formula, space group, system, method, remark, result, expt.
orthorhombic VCrAs2, Pmc21, "(010) surface plane, 12.3 Å thick film", r2SCAN meta-GGA, -, work function 3.34 eV, -
trigonal ZrVN2, P-3m1, "neutral interstitial carbon atom (C_i), -4.5% biaxial strain in the (0001) plane of the ordered structure, 36-atom supercell, referenced to the pure elements", DFT (PBEsol), -, formation energy 4.33 eV, -
rhombohedral MgZnSiGeO6, R3, -, SevenNet-0 (machine-learned potential), -, formation energy -2.15 eV per atom, -
tetragonal TiTaO4, P4/mmm, -, r2SCAN meta-GGA, -, net magnetic moment 0.17 μB per atom, -
AlB2-type LuB2, P6/mmm, "(11-20) surface plane, 6.4 Å thick film", DFT (PBEsol), -, theoretical band gap 0.00 eV, -
hexagonal Mo3TlTe3, P63/m, "substitutional indium impurity at the thallium site (In_Tl), 1 out of 4", DFT (PBEsol), -, theoretical gap between filled and empty levels 0.000 eV, -
rhombohedral Sb2Te3, R-3m, "free-standing 2D crystal, 1L", r2SCAN+rVV10, -, electron affinity 4.13 eV, -
trigonal HfZrTiSe6, P312, "free-standing 2D crystal, 2 monolayers", PBE+D3(BJ), -, cleavage energy 0.49 J/m², -
SrSi2, I41/amd, "(110) surface, 7.7 Å film", DFT-LDA, -, surface energy 0.89 J/m², -
CaGaGeH, P3m1, -, r2SCAN meta-GGA, -, theoretical smallest direct gap 1.357 eV, -
rhombohedral Sn2SiC, R3m, "neutral silicon vacancy defect (Vac_Si), simulation box of 28 atoms", DFT-LDA, -, density of states within about 0.4 eV of the Fermi level 0.172 states/eV per atom, -
orthorhombic TiSi, Cmmm, -, DFT (PBE), doubtful: it includes the strain energy of another functional's geometry, formation energy -0.52 eV per atom, TiSi (Pnma): formation enthalpy -39.2 kcal/mol (298 K)
HfTiO4, P2/c, "(001) surface, 10.1 Å film", MACE-MPA-0 (machine-learned potential), -, surface energy 1.06 J/m², -
rhombohedral Pb5S3Se2, R-3m, "(11-20) surface plane, 4.2 Å thick film", DFT (PBEsol), -, mean distance to the nearest neighbour 2.732 Å; distance between the film's outermost nuclei 2.071 Å; shortest distance between two atoms 2.695 Å, -
cubic S, Pm-3m, -, rev-vdW-DF2, -, density of states within about 0.4 eV of the Fermi level 0.480 states/eV per atom, -
tetragonal ZnCdTe2, P-4m2, -, bond-order (force field), -, volume 30.6 Å³ per atom, -
rhombohedral Al4PAs2Sb, R3m, -, DFT (PBEsol), -, transverse speed of sound in a polycrystal 3.218 km/s; elastic Debye temperature 370.9 K, -
fcc Ag, -, "(001) surface plane, 12.2 Å thick film", DFT (PBEsol), -, work function 4.39 eV, "work function 4.64 eV (fcc, single crystal, (001) face)"
MnP-type CrP, Pnma, "(001) surface, 5.9 Å film", DFT-LDA, doubtful, theoretical band gap 0.00 eV, -
HfWO5, Cc, -, CHGNet 0.3.0+D3(BJ) (machine-learned potential), -, volume 12.5 Å³ per atom, -
Ag4WO4, I4/mmm, -, HSE06@PBE, -, theoretical band gap 1.17 eV, -
HfSn2S6, C2/m, "sheet, 2 layers", HSE06@PBE, -, theoretical band gap 1.81 eV, -
Sc4Sb4SeS5Te6, -, free-standing 2D crystal, DFT (PBEsol), -, energy of mixing from Sc2Sb2Se3Te3 and Sc2Sb2S3Te3 as such sheets -3.401 meV/atom, -
hexagonal BN, P-6m2, "free-standing 2D crystal, 3 monolayers", DFT-LDA, -, ionization potential 6.03 eV, -